First-principles data

andalusite (Al₂SiO₅)
functional: harmonic phonons in HSE06 (as a correction to r2SCAN's)
⟨ωph⟩ (HSE06): 526 cm⁻¹
HSE06 zero-point energy: 97.8 meV atom⁻¹
HSE06-calculated lowest vibrational frequency among modes that double the unit cell (negative for an unstable mode): 96 cm⁻¹
phonon ω_max (HSE06): 1122 cm⁻¹
HSE06-calculated single-axis √⟨u²⟩ of O at T = 0 K: 0.0512 Å
average force constant of oxygen (HSE06): 351 N/m

wurtzite-stannite copper zinc germanium sulfide in Pmn2₁
functional: harmonic phonons in HSE06 (as a correction to r2SCAN's)
⟨ωph⟩ (HSE06): 212 cm⁻¹
HSE06 zero-point energy: 39.4 meV atom⁻¹
HSE06-calculated lowest vibrational frequency among modes that double the unit cell (negative for an unstable mode): 51 cm⁻¹
phonon ω_max (HSE06): 417 cm⁻¹
HSE06-calculated single-axis √⟨u²⟩ of Ge at T = 0 K: 0.0397 Å
average force constant of germanium (HSE06): 259 N/m

orthorhombic perovskite CaVO₃
functional: harmonic phonons in HSE06 (with PBEsol+U's Born charges)
⟨ωph⟩ (HSE06): 355 cm⁻¹
HSE06 zero-point energy: 66.0 meV atom⁻¹
HSE06-calculated lowest vibrational frequency among modes that double the unit cell (negative for an unstable mode): 88 cm⁻¹
phonon ω_max (HSE06): 840 cm⁻¹
HSE06-calculated single-axis √⟨u²⟩ of O at T = 0 K: 0.0559 Å
average force constant of oxygen (HSE06): 199 N/m

trigonal tin vanadium oxide SnV₂O₆ in P3̄1m
functional: harmonic phonons in HSE06 (with PBEsol+U's Born charges)
⟨ωph⟩ (HSE06): 407 cm⁻¹
HSE06 zero-point energy: 75.7 meV atom⁻¹
HSE06-calculated lowest vibrational frequency among modes that double the unit cell (negative for an unstable mode): 91 cm⁻¹
phonon ω_max (HSE06): 817 cm⁻¹
HSE06-calculated single-axis √⟨u²⟩ of O at T = 0 K: 0.0512 Å
average force constant of oxygen (HSE06): 237 N/m

cubic strontium lead oxide Sr₆PbO₈ in Fm3̄m
functional: harmonic phonons in HSE06 (as a correction to r2SCAN's)
⟨ωph⟩ (HSE06): 241 cm⁻¹
HSE06 zero-point energy: 44.8 meV atom⁻¹
minimum HSE06 phonon frequency at q-points that double the primitive cell (imaginary shown as negative): 63 cm⁻¹
phonon ω_max (HSE06): 483 cm⁻¹

antifluorite lithium telluride in Fm3̄m
functional: harmonic phonons in HSE06 (as a correction to r2SCAN's)
⟨ωph⟩ (HSE06): 214 cm⁻¹
HSE06 zero-point energy: 39.9 meV atom⁻¹
minimum HSE06 phonon frequency at q-points that double the primitive cell (imaginary shown as negative): 56 cm⁻¹
phonon ω_max (HSE06): 401 cm⁻¹

monoclinic BeSnAsP in Cc
functional: harmonic phonons in HSE06 (as a correction to r2SCAN's)
⟨ωph⟩ (HSE06): 277 cm⁻¹
HSE06 zero-point energy: 51.5 meV atom⁻¹
HSE06-calculated lowest vibrational frequency among modes that double the unit cell (negative for an unstable mode): 66 cm⁻¹
phonon ω_max (HSE06): 589 cm⁻¹
HSE06-calculated single-axis √⟨u²⟩ of Sn at T = 0 K: 0.0364 Å
average force constant of tin (HSE06): 196 N/m

rhombohedral Cu₃VTe₃Se in R3m
functional: harmonic phonons in HSE06 (as a correction to r2SCAN's)
⟨ωph⟩ (HSE06): 150 cm⁻¹
HSE06 zero-point energy: 27.9 meV atom⁻¹
HSE06-calculated lowest vibrational frequency among modes that double the unit cell (negative for an unstable mode): 31 cm⁻¹
phonon ω_max (HSE06): 352 cm⁻¹
HSE06-calculated single-axis √⟨u²⟩ of Te at T = 0 K: 0.0398 Å
average force constant of tellurium (HSE06): 136 N/m

rhombohedral MgHfO₃ (magnesium hafnate) in R3c
functional: harmonic phonons in HSE06 (as a correction to r2SCAN's)
⟨ωph⟩ (HSE06): 367 cm⁻¹
HSE06 zero-point energy: 68.3 meV atom⁻¹
HSE06-calculated lowest vibrational frequency among modes that double the unit cell (negative for an unstable mode): 97 cm⁻¹
phonon ω_max (HSE06): 767 cm⁻¹
HSE06-calculated single-axis √⟨u²⟩ of O at T = 0 K: 0.0525 Å
average force constant of oxygen (HSE06): 214 N/m

CaFe2O4-type strontium yttrium oxide
functional: harmonic phonons in HSE06 (as a correction to r2SCAN's)
⟨ωph⟩ (HSE06): 287 cm⁻¹
HSE06 zero-point energy: 53.4 meV atom⁻¹
HSE06-calculated lowest vibrational frequency among modes that double the unit cell (negative for an unstable mode): 46 cm⁻¹
phonon ω_max (HSE06): 632 cm⁻¹
HSE06-calculated single-axis √⟨u²⟩ of O at T = 0 K: 0.0577 Å
average force constant of oxygen (HSE06): 143 N/m